Compound & Symmetry & Case & Method & Remark & Result \\
\hline
organosilicate glass (SiCOH) with one methyl group to each Si (modelled as Si22C22O33H66) & - & reaction Si-CH3 + H2O → Si-OH + CH4 of one molecule with one Si-CH3 bond, at one 1.85 Å bond picked for a low transition state, with the attacked Si bonded to 2 O and 2 C, and the leaving C to 3 H and 1 Si at angles of 111°, 111° and 113° to the bond & transition-state theory on r²SCAN+rVV10 & not checked against measurements; the glass is a bond-switching model; no tunnelling or back reaction & log10 of the prefactor in s⁻¹ (including the zero-point term, 900 °C) 11.8 \\
alpha-quartz SiO$_{2}$ & - & (Vac$_{\mathrm{Si}}$–H$_{\mathrm{i}}$) defect complex, charge state -2, total spin 1/2, approximate point group C1 & PBEsol on HSE06 geometries & - & net spin on all the H atoms 0.00 electrons; net spin on all the O atoms 1.00 electrons; net spin on all the Si atoms 0.00 electrons \\
EtOH adsorbed on fluorinated α-Al2O3(0001), with 15.3 bridging F per nm² & - & adsorbed without dissociation, 0.73/nm² & RPA+rSE@PBEsol//r²SCAN+rVV10 & not checked against measurements & adsorption energy (negative if bound) -0.25 eV \\
polar o-phase (Pca21) ZrO$_{2}$ (100) film with 2 layers of metal ions and vacuum on both sides & - & polar axis: c, adsorbates: none & HSE06 on r²SCAN+rVV10 geometries & not checked against measurements & energy of the crystal that it was cut from relative to the bulk monoclinic (P21/c) phase 62.7 meV per cation \\
In$_{2}$RhLi & #225 & structure optimized with r2SCAN & r²SCAN + spin-orbit coupling & - & ballistic conductance per area (across the (001) plane) 0.793 ×10¹⁵ S/m²; ballistic conductance per area (across the (110) plane) 0.764 ×10¹⁵ S/m²; ballistic conductance per area (across the (111) plane) 0.796 ×10¹⁵ S/m² \\
I atom transfer from adsorbed SiF$_{2}$I$_{2}$ to the Si-terminated NiSi$_{2}$(111) surface, leaving SiF$_{2}$I* & - & - & optB88-vdW//rev-vdW-DF2 & not checked against measurements & reaction energy (each species adsorbed separately) -1.09 eV \\
substitutional N on the O site in amorphous In-Ga-O (In:Ga = 1:1) & - & oxygen position formerly bound to gallium (2.02 Å) and indium (2.09, 2.17, 2.33 Å), electron chemical potential at the CBM, atomic references ½N$_{2}$ and ½O$_{2}$ & DD-PBE0 & a learned potential made the glass; not checked against measurements, and a related check on crystals missed; one site in one model & formation energy (charge +1) 6.45 eV; formation energy (charge -1) 2.69 eV \\
otherwise H-covered 4H-SiC(11-20) & - & band of the antisymmetric deformation of SiH3 bonded to C (the higher in wavenumber of 2 such; one mode per cell) at the reacting site after the step SiH4(g) → SiH3* + H* (at two bonded surface atoms (bare Si and bare C)), 1.1 nm² cell & PBEsol & the product may have lower forms & harmonic wavenumber 928 cm-1 \\
ZrGe$_{2}$ & #63 & r2SCAN-relaxed structure, c < a < b & HSE06 + Boltzmann transport with a constant mean free path & the same calculation in r2SCAN missed its lab check; so anisotropic that a polycrystal's value can lie far from the mean & apparent carrier density from the size of the mean Hall coefficient at 295 K 0.266 ×10²² cm⁻³; Hall mobility at 295 K per nm of mean free path 9.26 cm²/(V s) \\
Al(C$_{2}$H$_{5}$)$_{3}$(ads) → Al(C$_{2}$H$_{5}$)$_{2}$(ads) + C$_{2}$H$_{5}$(ads) on θ-CuAl$_{2}$(001) (Al-terminated, Cl precoverage 8.2 nm⁻²) & - & lateral cell area: 1.46 nm² & harmonic transition-state theory on RPBE//rev-vdW-DF2 & the surface itself rearranges; any barrier to entering the layer is left out; may be too fast, as any rise to the separated fragments isn't counted & log10 of the reaction probability per collision from the gas (300 °C, if the layer doesn't block it) -18.8 \\
gas-phase dissociative electron attachment e⁻ + SiH2(NHtBu) → SiH2 + NHtBu⁻ & - & - & PBE0-D3(BJ)//ωB97X-D3(BJ) & not checked against measurements & thermochemical threshold energy at 0 K 2.73 eV \\
normal O site near the interface of an amorphous Al$_{2}$O$_{3}$ film on amorphous InGa$_{3}$Zn$_{2}$O$_{8}$ & - & 5.2 Å into the amorphous Al2O3 from interface 1, total charge +1, reaction: O-H → H on another O, sought towards the channel's middle & HISS + transition-state theory with a kT/h prefactor & one path at one site in one model; the reactants have a lower arrangement; not checked against measurements & log10 of the zero-point-corrected forward rate per second (at 125 °C) 6.8; log10 of the zero-point-corrected forward rate per second (at 400 °C) 9.6 \\
MgCp2 adsorbed on bare monoclinic HfO2(-111) & - & adsorbed without dissociation, 0.76/nm² & r²SCAN+rVV10 & not checked against measurements; partly dissociated, with a bond stretched by over 18% & adsorption energy (negative if bound) -2.22 eV \\
rutile TiO2 with 2 Sc for Ti and 2 interstitial Li in 8 formula units & - & lowest arrangement found, stress-free, space group C2, the ideal rutile cell's axes a ≤ b & LDA & the same calculation in r2SCAN+rVV10 missed its lab check; the cell is polar, so this may be a frozen ferroelectric's response; undoped rutile TiO2 comes out much too soft & soft-mode frequency along a 197 cm-1; soft-mode frequency along b 211 cm-1; soft-mode frequency along c 93 cm-1; soft-mode share of the ionic permittivity along a 0.19; soft-mode share of the ionic permittivity along b 0.70; soft-mode share of the ionic permittivity along c 0.21 \\
gas-phase reaction SiMe3(NEt2) + H2O → SiMe2(NEt2)(OH) + CH4 & - & - & PBE0-D3(BJ) & - & reaction enthalpy at 298 K -105.5 kJ/mol; reaction entropy at 298 K and 1 bar -12 J/(mol K) \\
Al(C2H5)Cp adsorbed on Al/Rh-terminated RhAl(110) & - & - & rev-vdW-DF2 & - & net Bader charge on the adsorbate 0.23 e; work function change on adsorption (one adsorbate per 1.01 nm²) -0.82 eV; highest harmonic wavenumber of the adsorbate 3091 cm-1 \\
a 5-atom W cluster on bare TiC(100) & - & lowest heaped or upright form & r²SCAN+rVV10 & - & shortest W-W distance within the cluster 2.51 Å; shortest distance to a surface C atom 1.99 Å; net Bader charge on the cluster 1.06 e; net Hirshfeld spin moment on the cluster 0.0 μB; adhesion energy against the free cluster frozen in this shape (positive if bound) 13.49 eV \\
Cu(vtms) adsorbed on Cu(111) & - & vtms: vinyltrimethylsilane, SiC5H12 & RPBE//rev-vdW-DF2 & the same calculation in rev-vdW-DF2 missed its lab check & formation energy (against Cu(s), CH4(g), SiH4(g) and H2(g)) 3.86 eV \\
diamond cubic Si & - & Te$_{\mathrm{Si}}$ center, charge +1, spin 1/2, about Td symmetry, nucleus: Si with 4 Si at 2.35 to 2.36 Å, 3.87 Å from the atom with the most spin, mean of 12 alike & DD-PBE0 on HSE06 geometries & probably depends on the cell's size; sensitive to the k-mesh; the isotropic part lacks core polarization & isotropic ²⁹Si hyperfine coupling a -1.91 MHz; axial ²⁹Si hyperfine coupling b (A∥ = a + 2b) -0.56 MHz \\
e + RuOF2 → O + RuF2+ + 2e (dissociative ionization, gas phase) & - & - & PBE0-D3(BJ)//ωB97X-D3(BJ) & not checked against measurements & thermochemical threshold energy at 0 K 14.23 eV \\
Sn$_{2}$LaLi & #63 & r2SCAN-relaxed structure, c < a < b & r²SCAN + Boltzmann transport with a constant mean free path & not checked against measurements & transverse orbital magnetoresistance Δρ/ρ (averaged over three axes, with field times mean free path at 100 T nm) 3.8 %; transverse orbital magnetoresistance Δρ/ρ (averaged over three axes, with field times mean free path at 1000 T nm) 79 %; longitudinal orbital magnetoresistance Δρ/ρ (averaged over three axes, with field times mean free path at 100 T nm) 3.2 %; longitudinal orbital magnetoresistance Δρ/ρ (averaged over three axes, with field times mean free path at 1000 T nm) 44 % \\
the gas-phase dissociative electron attachment e⁻ + LaCl2(NMe2) → LaCl2⁻ + NMe2 & - & - & r²SCAN-D4//ωB97X-D3(BJ) & not checked against measurements & thermochemical threshold energy at 0 K 2.29 eV \\
exit-channel complex of the gas-phase InF$_{3}$ + Al(CH$_{3}$)$_{3}$ → In(CH$_{3}$)F$_{2}$ + Al(CH$_{3}$)$_{2}$F ligand exchange & - & total electron spin 0 & ωB97M-V//ωB97X-D3(BJ) & not checked against measurements & enthalpy at 298 K relative to the separated reactants -362.5 kJ/mol \\
wurtzite AlN & - & N$_{\mathrm{Al}}$ center, charge +3, spin 1/2, about Cs symmetry, nucleus: N with 3 N at 1.31 to 1.38 Å, part of the defect, 2.82 Å from the atom with the most spin & HSE06 & - & principal ¹⁴N hyperfine value (smallest in size) 1.22 MHz; principal ¹⁴N hyperfine value (middle in size) 1.22 MHz; principal ¹⁴N hyperfine value (largest in size) 2.75 MHz; core-polarization part of the isotropic ¹⁴N hyperfine coupling -0.22 MHz \\
amorphous In-Ga-Zn-O (In:Ga:Zn = 3:1:1) & - & O atom (bonded to 1 In and 2 Ga; 2.86 Å from the defect) at interstitial H (charge -1; as a hydroxyl; nearest metals Ga at 2.4 Å, Zn at 2.7 Å, Ga at 2.8 Å, Zn at 2.8 Å and Zn at 3.0 Å) & r2SCAN & not checked against measurements; a learned potential made the glass; it may ionize in a larger cell; metals trap two of the electrons, and in HSE06 such forms are almost never as stable as charge +1; includes a lasting rearrangement of the glass; without the cell's charged background, about 0.2 eV higher per unit of positive charge; with the core hole its sign may differ & initial-state O 1s binding-energy shift (relative to its element's mean in the defect-free film) 0.52 eV; initial-state O 1s binding-energy shift (relative to the same atom without the defect) 0.09 eV \\
clean ruthenium (0001) surface & - & bis(ethylbenzene)molybdenum adsorbed, A = 1.01 nm², P = 10 Pa & transition-state theory on optB88-vdW//r²SCAN+rVV10 & not checked against measurements; a structure isn't fully relaxed; crowded by its periodic images; the adsorbed molecule has a nearly broken bond & log10 of the equilibrium fractional coverage by the intact molecule, ignoring reactions (250 °C) 0.0 \\
amorphous WO3 with 4.1 OH per nm² (a model of tungsten's native oxide) & - & reaction MoCl5 → MoCl4* + Cl* at a full inhibitor layer of butanethiol (bound by BuSH + OH* → C4H9S* + H2O; 4.1 per nm²), less one molecule per cell,, 1.46 nm² cell, gas at 10 Pa & transition-state theory on optB88-vdW//r²SCAN+rVV10 & not checked against measurements; from a constrained structure, not a true saddle; one patch of a glass that a learned potential made; with estimated vibrations & log10 of the rate constant of the reaction from the adsorbed state in s⁻¹ (400 °C) 1.8 \\
adsorbed NH$_{3}$ on Ni–Si-terminated NiSi(010) (lattice constants ordered b < a < c) & - & - & detailed balance with unit sticking on optB88-vdW//rev-vdW-DF2 & the same calculation in rev-vdW-DF2 missed its lab check on binding energies & log10 of the desorption rate constant in s⁻¹ (200 °C) 5.5; log10 of the desorption rate constant in s⁻¹ (300 °C) 7.3; log10 of the desorption rate constant in s⁻¹ (400 °C) 8.5 \\
amorphous In-Ga-Zn-O (In:Ga:Zn = 2:2:1) & - & O atom (neighbours In at 2.15 Å (which has 6 O), In at 2.21 Å (5 O), In at 2.34 Å (5 O), In at 2.40 Å (5 O); 2.6 Å from the defect) at interstitial H (charge -1; as H on metal; nearest metals In at 1.9 Å, In at 2.0 Å, In at 2.2 Å, Zn at 2.9 Å and Ga at 3.2 Å) & r2SCAN & not checked against measurements; a learned potential made the glass; usually not the lowest form at this charge; without the cell's charged background, about 0.2 eV higher per unit of positive charge; with the core hole its sign may differ & initial-state O 1s binding-energy shift (relative to its element's mean in the defect-free film) -0.06 eV; initial-state O 1s binding-energy shift (relative to the same atom without the defect) -0.50 eV \\
a-Ga-Zn-O (Ga:Zn = 5:1) containing an H_i defect & - & E$_{F}$ = E$_{CBM}$, μ = ½E(H$_{2}$) & HISS & a learned potential made the glass; not checked against measurements; some of its traps are shallow in r2SCAN, and may ionise in a larger cell & standard deviation over sites of the formation energy (charge -1) 0.31 eV \\
the gas-phase reaction Rh(cod)Cp → Rh(cyclo[CH2CH2CHCHCH2CHCHCH]) + CpH & - & cod: 1,5-cyclooctadiene & rev-vdW-DF2//PBE0-D3(BJ) & the same calculation in ωB97M-V missed its lab check on main-group barriers; the saddle lies below the separated products & activation enthalpy at 298 K (one step) 289.0 kJ/mol \\
amorphous InGaZnO4 of low density (4.75 g/cm³) & - & O atom (bonded to 2 In and 1 Ga at 1.82 to 2.15 Å), defect-free, quenched sample 4 & r2SCAN & such values missed their lab check; a learned potential made the glass & quadrupole coupling C_Q of ¹⁷O 4.95 MHz; field-gradient asymmetry η 0.08 \\